Task: estimate the PBE hop and exchange barriers with kinetic Monte Carlo result for the Cu/Pd(100) system at a strain of −2%, a growth temperature of 380 K and a deposition flux of 0.5 monolayers/s.
Answer: atoms swapped into the seed 0.0 %

Q: What does PBE hop and exchange barriers with kinetic Monte Carlo give for the Au/Pd(100) system at a strain of −2%, a growth temperature of 305 K and a deposition flux of 0.1 monolayers/s?
A: The atoms swapped into the seed is 0.0 %.

Q: What does PBE hop and exchange barriers with kinetic Monte Carlo give for Ag on Ag(100) at −2% strain, at 260 K and 0.5 ML/s?
A: The atoms swapped into the seed is 0.0 %.

Task: estimate the PBE hop and exchange barriers with kinetic Monte Carlo result for palladium deposited at 100 monolayers per second on the (100) face of palladium at 540 K and +2% strain.
Answer: atoms swapped into the seed 0.0 %

Task: estimate the PBE hop and exchange barriers with kinetic Monte Carlo result for Al/Al(100) at 320 K and 2 ML/s.
Answer: atoms swapped into the seed 0.0 %